Relaxed structures from a DFT study of these cases:
- a Si vacancy with added 3 H near the interface of HfSiO4 on Si(001)
- a Si vacancy near the interface of HfSiO4 on Si(001)

They can include metastable forms and reference structures, such as a clean host or a free molecule. Learned potentials proposed many of the starting structures, and made any amorphous part.

A periodic cell (H7Hf19O88Si122, charge -1), relaxed in r2SCAN:
236
Lattice="10.8885 0 0 0 10.8885 0 -1.2979 0.0441 32.6726" pbc="T T T"
O 9.261 1.43 0.132
O 1.229 3.94 0.051
O 3.609 6.817 0.063
Si 0.269 5.222 0.448
Si 4.843 5.774 0.427
Si 5.645 10.247 0.429
Si 8.121 2.501 0.629
Si 7.452 8.653 0.607
Si 10.365 0.348 0.684
Si 2.302 2.887 0.737
Si 2.566 7.925 0.716
Si 9.349 4.181 1.723
Si 6.498 1.236 1.758
Si 6.474 6.873 1.776
Si 3.861 9.533 1.836
Si 3.865 4.152 1.896
Si 9.207 9.568 1.874
Si 1.063 1.414 2.03
Si 1.123 6.725 2.052
Si 5.211 2.686 3.143
Si 7.91 5.49 3.076
Si 10.578 8.172 3.214
Si 2.488 10.887 3.217
Si 7.873 0.024 3.272
Si 10.602 2.846 3.278
Si 5.146 8.152 3.26
Si 2.526 5.428 3.378
Si 6.587 4.087 4.487
Si 3.826 1.384 4.568
Si 9.247 1.424 4.589
Si 9.212 6.815 4.558
Si 1.103 9.526 4.558
Si 6.517 9.527 4.609
Si 1.1 4.099 4.677
Si 3.848 6.833 4.68
Si 5.164 0.017 5.949
Si 10.636 0.033 5.906
Si 7.902 2.768 5.943
Si 5.243 5.436 5.924
Si 2.464 2.708 5.975
Si 10.597 5.485 5.954
Si 2.45 8.199 5.973
Si 7.882 8.164 5.955
Si 1.094 1.353 7.333
Si 6.544 1.382 7.281
Si 3.847 4.103 7.275
Si 9.26 4.111 7.332
Si 1.084 6.834 7.305
Si 6.554 6.795 7.344
Si 9.272 9.549 7.264
Si 3.808 9.559 7.341
Si 5.199 2.752 8.627
Si 2.471 5.465 8.629
Si -0.265 8.201 8.643
Si 7.908 10.896 8.628
Si 2.447 0.014 8.719
Si -0.265 2.735 8.685
Si 7.914 5.451 8.723
Si 5.176 8.175 8.685
Si 3.848 1.431 9.996
Si 9.236 1.357 10.024
Si 1.132 4.114 10.012
Si 3.798 6.81 10.039
Si 9.293 6.853 10.029
Si 6.565 9.546 10.026
Si 6.53 4.062 10.052
Si 1.069 9.516 10.056
Si 5.213 0.084 11.332
Si 7.869 2.677 11.423
Si 2.515 2.783 11.382
Si 5.157 5.431 11.386
Si -0.217 5.488 11.366
Si 2.433 8.157 11.421
Si 7.935 8.19 11.403
Si -0.311 10.878 11.39
Si 1.129 1.368 12.622
Si 9.312 4.071 12.643
Si 3.804 9.648 12.615
Si 6.632 6.701 12.672
Si 3.844 4.117 12.843
Si 1.095 6.799 12.84
Si 9.227 9.562 12.834
Si 6.515 1.33 12.865
H 4.769 8.958 13.495
H 5.917 7.527 13.667
Si -0.2 2.72 13.928
Si 2.469 0.063 14.003
Si 7.943 5.337 14.023
Si 5.171 2.73 14.24
Si 2.46 5.444 14.239
Si -0.302 8.171 14.172
Si 7.815 10.819 14.284
H 4.338 7.735 14.649
Si 9.327 1.43 15.276
Si 1.044 4.012 15.416
Si 9.075 6.835 15.426
Si 1.189 9.571 15.392
Si 3.71 1.36 15.53
Si 6.631 4.068 15.551
Si 3.796 6.8 15.662
Si 6.492 9.491 15.725
Si -0.107 0.193 16.6
Si -0.505 5.308 16.572
Si 5.679 5.884 16.699
Si 8.376 2.959 16.775
Si 2.032 2.438 16.885
Si 7.312 7.62 16.877
Si 2.755 8.544 16.853
Si 4.967 10.772 16.854
O 9.366 4.203 17.246
O 0.921 1.266 17.388
O 3.85 9.655 17.602
H 10.022 10.321 17.621
O 0.321 6.173 17.679
O 5.3 0.88 18.142
O 8.214 2.054 18.099
H 5.314 5.459 18.075
O 2.031 8.255 18.304
O 2.37 2.992 18.375
O 7.63 7.494 18.507
Hf 0.555 7.175 19.305
Si 4.746 1.024 19.634
O 3.113 0.664 19.673
O 9.892 8.575 19.784
O -0.333 0.466 19.85
Hf 3.165 9.43 19.856
Hf 8.816 1.739 19.95
Hf 1.491 2.109 19.965
O 9.792 5.894 20.02
O -0.149 3.268 20.15
O 4.122 7.749 20.112
O 7.496 0.4 20.312
O 5.059 2.462 20.281
O 4.301 5.063 20.265
O 1.912 6.262 20.327
Hf 8.223 7.299 20.353
O 1.251 9.236 20.373
O 8.292 3.65 20.466
Si -0.25 9.856 20.516
O 5.177 10.553 20.484
Si 9.687 4.397 20.728
Si 3.479 6.385 20.744
Si 4.196 3.639 21.025
O 2.656 3.19 21.101
O 7.57 8.993 21.27
Si 6.599 10.372 21.435
O 7.023 6.233 21.67
O 1.354 0.968 21.909
O 9.309 1.68 22.125
O 3.15 9.774 22.073
O -0.661 9.921 22.078
O 9.935 4.738 22.306
O 3.577 6.58 22.328
O 9.27 7.37 22.373
O 4.856 3.91 22.52
O 5.715 9.249 22.612
Si 2.641 0.307 22.721
O 6.892 0.565 22.662
O 3.809 1.367 22.934
Si 7.987 1.674 23.128
Si 9.634 6.038 23.235
Hf 7.318 8.011 23.19
Hf -0.208 0.415 23.312
Hf 6.522 5.061 23.319
Hf 4.096 8.211 23.31
O 7.274 3.102 23.381
O 5.709 6.97 23.898
O 2.045 8.002 24.028
O 8.224 5.888 24.069
O 1.831 10.912 24.115
Hf 4.58 2.682 24.197
O 0.018 6.178 24.203
O 8.872 1.003 24.364
O 7.817 9.133 24.676
Si 1.318 6.822 24.89
O 5.667 1.292 25.026
O -0.254 10.029 24.961
O 5.61 4.393 25.185
O 2.426 5.674 25.221
O 3.951 9.209 25.168
O 3.015 3.121 25.329
Hf 1.721 9.438 25.715
Hf 8.841 10.323 25.79
Si 2.525 4.393 26.205
O 0.944 7.683 26.212
Si 5.898 1.091 26.588
Si 4.517 9.259 26.689
O 7.435 0.679 26.932
O 1.066 4.27 26.934
O -1.062 1.182 26.956
O 5.646 8.156 27.061
O 5.055 10.718 27.091
Hf 5.707 4.417 27.208
O 1.204 10.63 27.224
O 5.61 2.488 27.313
O 3.582 4.613 27.45
O 8.978 9.183 27.409
O 3.156 9.091 27.534
O 7.628 4.707 27.733
Si 0.204 0.776 27.82
O 1.129 2.014 28.399
O 5.194 6.138 28.646
Si 5.801 7.646 28.618
Hf 8.406 1.093 28.681
Hf 0.6 4.092 28.78
O 9.57 3.205 28.893
Si 8.473 8.892 28.905
Si 8.647 4.598 28.983
O 7.386 7.677 28.992
O 3.539 0.846 29.056
O -0.923 5.61 29.053
O -0.59 0.299 29.187
O 7.84 10.263 29.478
Si 2.311 1.694 29.575
O 5.248 3.801 29.554
O 1.621 5.715 29.638
O 4.911 8.562 29.588
Hf 3.683 5.042 29.693
Hf 3.352 9.774 29.652
O 7.176 2.075 29.789
O -1.084 8.505 29.819
O 2.409 3.306 29.893
O 1.621 8.769 29.923
O 7.723 4.555 30.327
Si 6.551 3.401 30.432
Hf 0.181 7.014 30.392
O 1.581 0.666 30.607
Hf 0.201 10.096 30.736
O 3.987 5.386 31.581
O 3.863 10.265 31.551
O -0.943 6.095 31.715
H 6.584 8.296 31.912
O 6.122 3.194 31.968
O -1.034 10.786 32.04
O 0.41 8.419 32.054
H 1.714 2.229 32.321

A periodic cell (H7Hf19O88Si122, charge -1), relaxed in r2SCAN:
236
Lattice="10.8885 0 0 0 10.8885 0 -1.2979 0.0441 32.6726" pbc="T T T"
O 9.252 1.426 0.129
O 1.216 3.938 0.05
O 3.598 6.814 0.06
Si 0.259 5.222 0.447
Si 4.833 5.772 0.427
Si 5.635 10.245 0.428
Si 8.112 2.498 0.627
Si 7.441 8.649 0.608
Si 10.357 0.345 0.68
Si 2.29 2.884 0.736
Si 2.557 7.924 0.715
Si 9.337 4.179 1.721
Si 6.488 1.235 1.755
Si 6.462 6.871 1.777
Si 3.85 9.531 1.835
Si 3.854 4.149 1.894
Si 9.197 9.566 1.871
Si 1.051 1.411 2.03
Si 1.112 6.724 2.05
Si 5.2 2.683 3.141
Si 7.897 5.486 3.076
Si 10.566 8.17 3.212
Si 2.475 10.884 3.216
Si 7.863 0.021 3.269
Si 10.589 2.843 3.276
Si 5.132 8.149 3.26
Si 2.514 5.427 3.376
Si 6.574 4.083 4.487
Si 3.814 1.381 4.565
Si 9.234 1.422 4.589
Si 9.199 6.812 4.555
Si 1.09 9.523 4.558
Si 6.504 9.525 4.604
Si 1.088 4.097 4.673
Si 3.834 6.83 4.681
Si 5.151 0.014 5.946
Si 10.622 0.03 5.907
Si 7.888 2.765 5.944
Si 5.228 5.431 5.926
Si 7.866 8.161 5.949
Si 2.45 2.706 5.97
Si 10.584 5.483 5.95
Si 2.435 8.196 5.974
Si 1.082 1.353 7.33
Si 6.527 1.379 7.283
Si 3.832 4.096 7.277
Si 9.249 4.109 7.329
Si 1.068 6.83 7.304
Si 6.54 6.793 7.341
Si 9.252 9.546 7.259
Si 3.795 9.558 7.339
Si 5.18 2.741 8.633
Si 2.456 5.461 8.627
Si -0.29 8.195 8.635
Si 7.891 10.893 8.63
Si 2.436 0.016 8.716
Si -0.277 2.735 8.683
Si 7.9 5.45 8.718
Si 5.16 8.171 8.683
Si 3.833 1.422 10.013
Si 9.222 1.357 10.02
Si 1.119 4.111 10.015
Si 6.515 4.061 10.044
Si 3.782 6.806 10.035
Si 9.275 6.848 10.032
Si 1.046 9.516 10.033
Si 6.547 9.542 10.027
Si 5.189 0.059 11.351
Si 7.856 2.679 11.417
Si 2.506 2.788 11.392
Si 5.143 5.424 11.38
Si -0.233 5.486 11.369
Si 2.394 8.152 11.393
Si 7.911 8.184 11.405
Si -0.317 10.883 11.379
Si 1.116 1.371 12.624
Si 9.295 4.07 12.646
Si 3.754 9.618 12.612
Si 6.607 6.697 12.677
Si 1.093 6.79 12.835
Si 9.232 9.549 12.814
Si 6.487 1.344 12.857
Si 3.823 4.137 12.854
H 4.571 8.768 13.494
H 5.789 7.431 13.673
Si -0.198 2.738 13.932
Si 2.431 0.039 14.005
Si 7.924 5.336 14.027
Si 5.159 2.748 14.247
Si -0.298 8.169 14.161
Si 7.853 10.861 14.234
Si 2.513 5.528 14.265
H 5.602 8.893 15.021
Si 9.33 1.452 15.284
Si 1.083 4.036 15.401
Si 9.109 6.809 15.411
Si 1.176 9.543 15.416
Si 3.682 1.356 15.506
Si 3.9 6.993 15.462
Si 6.602 4.1 15.576
Si 6.636 9.594 15.866
Si -0.117 0.187 16.596
Si -0.48 5.29 16.571
Si 5.59 5.938 16.659
Si 8.358 2.975 16.781
Si 2.772 8.467 16.807
Si 2.02 2.439 16.879
Si 7.354 7.536 16.886
Si 4.914 10.809 16.89
O 9.373 4.199 17.243
O 0.906 1.267 17.377
O 3.861 9.642 17.579
H 9.986 10.343 17.622
O 0.307 6.174 17.688
O 8.204 2.053 18.096
H 5.332 5.566 18.077
O 5.299 0.905 18.151
O 2.065 8.253 18.307
O 2.372 2.977 18.372
O 7.674 7.48 18.503
Hf 0.578 7.183 19.298
O 3.122 0.66 19.675
Si 4.748 1.03 19.654
O -0.321 0.468 19.848
O 9.906 8.575 19.783
Hf 3.171 9.418 19.824
Hf 8.828 1.74 19.946
Hf 1.498 2.108 19.97
O 9.809 5.893 20.033
O 4.139 7.754 20.129
O -0.14 3.266 20.153
O 7.516 0.391 20.305
O 5.069 2.465 20.295
O 4.315 5.065 20.271
O 1.925 6.263 20.328
Hf 8.246 7.29 20.365
O 1.264 9.24 20.369
O 8.303 3.649 20.461
Si -0.237 9.857 20.515
O 5.195 10.554 20.478
Si 9.697 4.396 20.734
Si 3.491 6.386 20.747
Si 4.204 3.645 21.033
O 2.664 3.193 21.101
O 7.582 8.988 21.269
Si 6.614 10.369 21.433
O 7.037 6.228 21.672
O 1.363 0.968 21.907
O 9.318 1.68 22.119
O 3.161 9.774 22.07
O -0.65 9.921 22.076
O 9.937 4.731 22.314
O 3.583 6.576 22.334
O 9.279 7.368 22.376
O 4.86 3.913 22.528
O 5.728 9.253 22.61
Si 2.649 0.304 22.717
O 6.901 0.571 22.653
O 3.814 1.369 22.932
Si 7.997 1.678 23.124
Si 9.639 6.035 23.24
Hf 7.323 8.012 23.192
Hf -0.199 0.415 23.31
Hf 6.529 5.062 23.325
Hf 4.099 8.216 23.3
O 7.287 3.107 23.378
O 5.715 6.973 23.895
O 2.05 8.002 24.027
O 8.231 5.89 24.075
O 1.837 10.911 24.112
Hf 4.578 2.683 24.201
O 0.025 6.176 24.205
O 8.88 1.005 24.36
O 7.822 9.137 24.674
Si 1.325 6.823 24.89
O 5.672 1.294 25.022
O -0.248 10.031 24.96
O 5.613 4.392 25.188
O 2.431 5.674 25.224
O 3.958 9.21 25.163
O 3.012 3.119 25.333
Hf 1.727 9.439 25.714
Hf 8.847 10.327 25.788
Si 2.524 4.393 26.207
O 0.949 7.685 26.211
Si 5.901 1.091 26.585
Si 4.521 9.259 26.684
O 7.439 0.682 26.929
O 1.064 4.272 26.935
O -1.058 1.184 26.955
O 5.648 8.155 27.058
O 5.059 10.718 27.087
Hf 5.707 4.417 27.21
O 1.207 10.63 27.224
O 5.608 2.487 27.31
O 8.979 9.185 27.407
O 3.581 4.612 27.452
O 3.159 9.091 27.528
O 7.628 4.705 27.735
Si 0.206 0.776 27.818
O 1.13 2.015 28.399
O 5.193 6.139 28.646
Si 5.802 7.647 28.616
Hf 8.407 1.093 28.68
Hf 0.6 4.092 28.78
O 9.57 3.204 28.895
Si 8.474 8.893 28.903
Si 8.646 4.596 28.985
O 7.387 7.677 28.99
O 3.539 0.846 29.056
O -0.924 5.609 29.053
O -0.588 0.298 29.185
O 7.84 10.264 29.476
Si 2.312 1.694 29.576
O 5.248 3.802 29.55
O 1.62 5.715 29.638
O 4.912 8.564 29.585
Hf 3.351 9.774 29.649
Hf 3.681 5.043 29.693
O 7.175 2.074 29.785
O -1.084 8.505 29.817
O 2.409 3.307 29.894
O 1.62 8.77 29.921
O 7.722 4.553 30.329
Si 6.548 3.399 30.43
Hf 0.179 7.014 30.392
O 1.579 0.667 30.607
Hf 0.201 10.096 30.735
O 3.857 10.261 31.549
O 3.983 5.386 31.581
O -0.949 6.095 31.714
H 6.571 8.291 31.912
O 6.115 3.19 31.964
O -1.04 10.786 32.037
O 0.404 8.419 32.052
H 1.7 2.226 32.32

A periodic cell (H7Hf19O88Si122, net moment 1 μB), relaxed in r2SCAN:
236
Lattice="10.8885 0 0 0 10.8885 0 -1.2979 0.0441 32.6726" pbc="T T T"
O 1.212 3.943 0.048
O 9.247 1.434 0.129
O 3.596 6.819 0.061
Si 0.256 5.227 0.444
Si 4.83 5.777 0.427
Si 5.635 10.252 0.431
Si 8.107 2.505 0.623
Si 7.44 8.655 0.605
Si 10.353 0.353 0.677
Si 2.287 2.889 0.731
Si 2.555 7.929 0.714
Si 9.334 4.186 1.716
Si 6.486 1.242 1.754
Si 6.46 6.878 1.775
Si 3.848 9.537 1.833
Si 3.85 4.154 1.891
Si 9.195 9.572 1.867
Si 1.048 1.418 2.027
Si 1.109 6.729 2.048
Si 5.196 2.689 3.137
Si 7.895 5.493 3.071
Si 10.563 8.176 3.208
Si 2.473 10.89 3.211
Si 7.861 0.028 3.265
Si 10.586 2.85 3.27
Si 5.13 8.156 3.256
Si 2.51 5.431 3.372
Si 6.571 4.091 4.481
Si 3.811 1.386 4.56
Si 9.232 1.43 4.582
Si 9.196 6.819 4.55
Si 1.088 9.529 4.551
Si 6.502 9.532 4.6
Si 1.083 4.103 4.669
Si 3.831 6.836 4.674
Si 5.15 0.021 5.94
Si 10.62 0.037 5.897
Si 7.886 2.773 5.937
Si 5.225 5.439 5.918
Si 10.579 5.488 5.946
Si 7.864 8.169 5.944
Si 2.447 2.71 5.963
Si 2.432 8.2 5.967
Si 1.078 1.358 7.322
Si 6.529 1.386 7.274
Si 3.828 4.104 7.264
Si 9.243 4.117 7.326
Si 1.063 6.834 7.298
Si 6.537 6.8 7.333
Si 3.793 9.562 7.328
Si 9.254 9.554 7.251
Si 7.896 0.014 8.62
Si 5.182 2.757 8.616
Si 2.45 5.461 8.617
Si -0.294 8.201 8.629
Si 2.434 0.018 8.702
Si -0.281 2.74 8.675
Si 7.894 5.46 8.716
Si 5.159 8.178 8.675
Si 3.83 1.436 9.982
Si 9.221 1.367 10.018
Si 1.11 4.115 10.009
Si 6.509 4.075 10.043
Si 3.776 6.809 10.019
Si 9.263 6.861 10.03
Si 1.044 9.52 10.023
Si 6.549 9.554 10.011
Si 5.198 0.089 11.314
Si 7.852 2.695 11.411
Si 2.503 2.782 11.371
Si 5.133 5.448 11.385
Si -0.245 5.493 11.36
Si 2.394 8.151 11.38
Si 7.893 8.199 11.413
Si -0.314 10.883 11.37
Si 1.137 1.351 12.615
Si 9.279 4.091 12.647
Si 3.798 9.609 12.559
Si 6.582 6.723 12.672
Si 6.495 1.347 12.846
Si 3.832 4.115 12.831
Si 1.083 6.793 12.825
Si 9.239 9.553 12.808
H 4.773 8.756 13.283
Si -0.2 2.728 13.912
Si 2.485 0.018 13.999
Si 7.891 5.373 14.04
Si 5.166 2.744 14.238
Si 2.443 5.429 14.225
Si -0.305 8.164 14.16
Si 7.88 10.881 14.227
H 4.37 7.629 14.584
H 5.736 8.925 14.895
Si 9.348 1.457 15.287
Si 1.045 3.997 15.423
Si 9.107 6.811 15.427
Si 1.176 9.556 15.389
Si 3.695 1.366 15.506
Si 6.624 4.068 15.574
Si 3.779 6.779 15.646
Si 6.658 9.603 15.853
Si -0.11 0.182 16.595
Si -0.487 5.292 16.591
Si 5.656 5.883 16.707
Si 8.377 2.963 16.796
Si 2.74 8.537 16.849
Si 2.026 2.421 16.893
Si 7.36 7.551 16.902
Si 4.928 10.818 16.877
O 9.365 4.205 17.268
O 0.919 1.246 17.378
O 3.87 9.645 17.534
H 9.997 10.313 17.604
O 0.338 6.177 17.676
O 8.218 2.026 18.094
H 5.319 5.52 18.107
O 5.323 0.88 18.154
O 2.046 8.261 18.308
O 2.377 2.968 18.376
O 7.66 7.491 18.514
Hf 0.57 7.168 19.319
O 3.132 0.647 19.66
Si 4.76 1.016 19.654
O -0.319 0.447 19.847
O 9.903 8.565 19.785
Hf 3.175 9.423 19.918
Hf 8.831 1.718 19.96
Hf 1.507 2.103 19.995
O 9.813 5.883 20.022
O 4.146 7.742 20.089
O -0.128 3.26 20.155
O 7.505 0.381 20.308
O 5.076 2.455 20.288
O 4.329 5.053 20.267
O 1.942 6.255 20.316
O 8.311 3.636 20.446
Hf 8.239 7.281 20.387
O 1.258 9.208 20.392
Si -0.242 9.842 20.528
O 5.191 10.542 20.491
Si 9.7 4.385 20.731
Si 3.51 6.38 20.738
Si 4.221 3.636 21.039
O 2.678 3.189 21.107
O 7.586 8.982 21.282
Si 6.614 10.361 21.451
O 7.036 6.22 21.675
O 1.373 0.955 21.904
O 9.322 1.668 22.112
O 3.164 9.769 22.075
O -0.653 9.913 22.087
O 9.935 4.725 22.309
O 3.604 6.587 22.318
O 9.286 7.358 22.365
O 4.874 3.902 22.532
O 5.729 9.245 22.62
Si 2.655 0.304 22.732
O 6.906 0.57 22.66
O 3.822 1.365 22.929
Si 8.009 1.673 23.127
Si 9.649 6.03 23.238
Hf 7.335 8.004 23.211
Hf -0.194 0.403 23.327
Hf 6.54 5.042 23.346
Hf 4.121 8.197 23.337
O 7.319 3.111 23.375
O 5.724 6.967 23.915
O 2.069 7.997 24.032
O 8.239 5.9 24.075
O 1.842 10.909 24.119
Hf 4.564 2.684 24.218
O 0.039 6.175 24.191
O 8.894 1.003 24.36
O 7.829 9.146 24.672
Si 1.334 6.819 24.891
O 5.666 1.297 25.025
O -0.244 10.025 24.965
O 5.613 4.383 25.183
O 2.438 5.668 25.219
O 3.967 9.219 25.171
O 2.997 3.112 25.341
Hf 1.736 9.432 25.734
Hf 8.853 10.328 25.804
Si 2.518 4.393 26.215
O 0.952 7.678 26.21
Si 5.903 1.095 26.589
Si 4.527 9.264 26.695
O 7.443 0.689 26.925
O 1.057 4.283 26.937
O -1.057 1.182 26.953
O 5.649 8.156 27.063
O 5.066 10.721 27.097
Hf 5.705 4.42 27.225
O 1.201 10.628 27.229
O 5.608 2.491 27.309
O 8.975 9.176 27.409
O 3.578 4.613 27.453
O 3.156 9.096 27.525
O 7.624 4.712 27.738
Si 0.206 0.78 27.822
O 1.131 2.02 28.395
O 5.187 6.143 28.649
Si 5.799 7.65 28.624
Hf 8.405 1.102 28.684
Hf 0.596 4.097 28.784
O 9.567 3.208 28.894
Si 8.47 8.894 28.908
Si 8.644 4.601 28.989
O 7.383 7.68 29.001
O 3.54 0.851 29.052
O -0.925 5.613 29.056
O -0.591 0.308 29.188
O 5.248 3.81 29.542
O 7.838 10.27 29.471
Si 2.314 1.699 29.573
O 1.618 5.719 29.639
O 4.906 8.57 29.585
Hf 3.675 5.048 29.698
Hf 3.348 9.783 29.659
O 7.169 2.079 29.786
O -1.086 8.512 29.819
O 2.407 3.311 29.895
O 1.618 8.774 29.923
O 7.72 4.557 30.331
Si 6.545 3.405 30.429
Hf 0.178 7.02 30.393
O 1.583 0.667 30.601
Hf 0.198 10.102 30.736
O 3.982 5.387 31.585
O 3.857 10.271 31.553
O -0.952 6.104 31.714
H 6.569 8.297 31.909
O 6.107 3.196 31.962
O -1.041 10.795 32.036
O 0.402 8.426 32.054
H 1.696 2.23 32.315

A periodic cell (H7Hf19O88Si122, charge +1), relaxed in r2SCAN:
236
Lattice="10.8885 0 0 0 10.8885 0 -1.2979 0.0441 32.6726" pbc="T T T"
O 9.24 1.439 0.133
O 1.202 3.947 0.05
O 3.593 6.825 0.068
Si 0.249 5.235 0.436
Si 4.827 5.782 0.423
Si 5.628 10.258 0.428
Si 8.099 2.512 0.619
Si 7.433 8.661 0.601
Si 10.347 0.358 0.673
Si 2.279 2.894 0.727
Si 2.549 7.935 0.711
Si 6.478 1.248 1.749
Si 9.326 4.195 1.709
Si 6.451 6.886 1.773
Si 3.841 9.543 1.831
Si 3.842 4.16 1.885
Si 9.187 9.579 1.863
Si 1.039 1.425 2.025
Si 1.102 6.735 2.044
Si 5.187 2.694 3.13
Si 7.887 5.501 3.063
Si 2.465 0.008 3.206
Si 10.556 8.182 3.2
Si 7.852 0.034 3.259
Si 10.576 2.86 3.264
Si 5.121 8.165 3.253
Si 2.503 5.437 3.365
Si 6.561 4.098 4.47
Si 9.187 6.827 4.54
Si 1.078 9.536 4.543
Si 3.802 1.394 4.553
Si 9.223 1.437 4.573
Si 6.494 9.542 4.596
Si 1.075 4.11 4.661
Si 3.82 6.843 4.669
Si 5.139 0.032 5.935
Si 10.612 0.047 5.887
Si 7.875 2.781 5.926
Si 5.215 5.444 5.908
Si 10.569 5.497 5.935
Si 7.856 8.177 5.936
Si 2.435 2.715 5.955
Si 2.419 8.208 5.961
Si 9.243 9.566 7.238
Si 1.068 1.364 7.314
Si 6.52 1.401 7.268
Si 3.814 4.112 7.252
Si 9.237 4.12 7.31
Si 1.047 6.841 7.291
Si 6.527 6.807 7.319
Si 3.781 9.571 7.318
Si 7.889 0.029 8.61
Si 5.159 2.767 8.612
Si 2.432 5.465 8.606
Si -0.308 8.22 8.623
Si 2.423 0.024 8.695
Si -0.291 2.747 8.669
Si 7.885 5.465 8.701
Si 5.15 8.184 8.659
Si 3.819 1.435 9.977
Si 9.219 1.371 10.012
Si 1.103 4.114 10.002
Si 6.522 4.068 10.029
Si 3.76 6.821 9.994
Si 9.267 6.845 10.013
Si 1.041 9.526 10.019
Si 6.535 9.566 9.986
Si 5.193 0.093 11.31
Si 7.842 2.69 11.416
Si 2.492 2.779 11.369
Si 5.082 5.434 11.369
Si -0.245 5.498 11.363
Si 2.385 8.15 11.376
Si 7.901 8.24 11.396
Si -0.317 10.889 11.367
Si 6.699 6.6 12.516
Si 3.802 9.599 12.545
Si 1.125 1.357 12.617
Si 9.264 4.102 12.632
Si 6.489 1.341 12.848
Si 3.816 4.099 12.844
Si 1.085 6.791 12.828
Si 9.249 9.562 12.818
H 4.79 8.73 13.249
Si -0.213 2.739 13.93
Si 2.485 10.901 14.006
Si 7.877 5.377 14.093
Si 5.161 2.734 14.24
Si 2.439 5.427 14.234
Si -0.3 8.162 14.159
Si 7.875 10.879 14.228
H 4.403 7.588 14.575
H 5.75 8.912 14.883
Si 9.343 1.449 15.289
Si 1.047 3.993 15.434
Si 9.118 6.823 15.442
Si 1.181 9.543 15.389
Si 3.698 1.359 15.509
Si 6.606 4.045 15.597
Si 3.79 6.765 15.647
Si 6.665 9.59 15.848
Si -0.113 0.165 16.59
Si -0.482 5.289 16.604
Si 5.656 5.871 16.73
Si 8.381 2.948 16.81
Si 2.025 2.406 16.902
Si 7.364 7.543 16.92
Si 2.748 8.531 16.857
Si 4.936 10.81 16.876
O 9.357 4.205 17.26
O 0.918 1.23 17.352
O 3.882 9.635 17.504
H 9.99 10.3 17.598
O 0.339 6.184 17.675
O 8.226 2.01 18.099
H 5.319 5.507 18.128
O 5.334 0.863 18.153
O 2.052 8.256 18.305
O 2.372 2.952 18.38
O 7.664 7.487 18.522
Hf 0.578 7.168 19.333
O 3.14 0.638 19.654
Si 4.769 1.008 19.655
O -0.31 0.439 19.849
O 9.908 8.561 19.788
Hf 8.84 1.706 19.978
Hf 1.518 2.102 20.028
O 9.824 5.878 20.024
Hf 3.186 9.423 19.968
O 4.158 7.737 20.073
O -0.114 3.257 20.165
O 7.506 0.374 20.313
O 5.084 2.45 20.279
O 4.345 5.049 20.264
O 1.958 6.25 20.312
O 8.323 3.629 20.439
Hf 8.246 7.274 20.406
O 1.26 9.19 20.399
Si -0.238 9.835 20.537
O 5.194 10.536 20.499
Si 9.708 4.38 20.736
Si 3.526 6.377 20.734
Si 4.241 3.634 21.043
O 2.696 3.192 21.117
O 7.593 8.978 21.291
Si 6.619 10.355 21.464
O 7.044 6.213 21.68
O 1.385 0.949 21.908
O 9.328 1.661 22.113
O 3.168 9.766 22.087
O -0.645 9.91 22.094
O 9.936 4.72 22.313
O 3.62 6.592 22.312
O 9.296 7.353 22.364
O 4.892 3.897 22.534
O 5.733 9.239 22.627
Si 2.664 0.304 22.748
O 6.912 0.569 22.667
O 3.832 1.364 22.93
Si 8.018 1.669 23.134
Si 9.659 6.027 23.243
Hf 7.345 8 23.224
Hf -0.188 0.395 23.342
O 7.34 3.112 23.379
Hf 6.554 5.032 23.361
Hf 4.136 8.185 23.36
O 5.734 6.962 23.928
O 2.082 7.996 24.04
O 8.249 5.907 24.081
O 1.847 10.911 24.131
Hf 4.562 2.686 24.228
O 0.053 6.173 24.188
O 8.905 1 24.363
O 7.833 9.151 24.675
Si 1.345 6.816 24.895
O 5.666 1.3 25.029
O -0.239 10.02 24.972
O 5.617 4.379 25.184
O 2.449 5.666 25.22
O 3.973 9.224 25.18
O 2.995 3.109 25.348
Hf 1.742 9.429 25.747
Hf 8.858 10.327 25.816
Si 2.518 4.392 26.219
O 0.96 7.673 26.215
Si 5.905 1.098 26.593
Si 4.533 9.27 26.704
O 7.445 0.69 26.926
O 1.055 4.289 26.936
O -1.056 1.181 26.953
O 5.655 8.163 27.072
O 5.066 10.728 27.106
Hf 5.706 4.424 27.232
O 1.198 10.621 27.242
O 5.615 2.496 27.313
O 8.972 9.171 27.413
O 3.578 4.612 27.458
O 3.159 9.098 27.53
O 7.623 4.721 27.742
Si 0.206 0.783 27.826
O 1.133 2.024 28.393
Si 5.798 7.654 28.632
Hf 8.403 1.109 28.686
O 5.182 6.149 28.652
Hf 0.595 4.1 28.783
O 9.565 3.214 28.894
Si 8.465 8.898 28.914
Si 8.644 4.608 28.992
O 7.38 7.683 29.015
O 3.54 0.853 29.055
O -0.925 5.62 29.059
O -0.595 0.317 29.192
O 5.248 3.815 29.541
O 7.836 10.277 29.472
Si 2.313 1.703 29.573
O 1.617 5.724 29.639
O 4.901 8.574 29.593
Hf 3.672 5.052 29.695
Hf 3.343 9.786 29.655
O 7.169 2.083 29.794
O -1.089 8.52 29.823
O 2.405 3.315 29.897
O 1.612 8.776 29.924
O 7.72 4.562 30.336
Si 6.543 3.412 30.429
Hf 0.176 7.026 30.384
O 1.58 0.672 30.602
Hf 0.196 10.108 30.734
O 3.981 5.392 31.586
O 3.848 10.276 31.555
O -0.956 6.114 31.713
H 6.563 8.3 31.907
O 6.1 3.205 31.963
O -1.043 10.8 32.04
O 0.398 8.433 32.056
H 1.688 2.23 32.314
